With r2SCAN+rVV10, we obtain for a single Ta adatom on Cu(100) with both in-plane lattice constants reduced by 1.5% (remark: functionals disagree on its spin) a shortest interatomic distance to Cu at the top of the lowest hopping barrier of 2.34 Å, an elevation above the unadsorbed surface's outermost atom at the activated state of the easiest hop of 1.72 Å, a Bader charge at the saddle point of the lowest-barrier hop of 0.62 e and a magnitude of the adatom's Hirshfeld spin moment at the transition state of the lowest-barrier hop of 1.84 Bohr magnetons.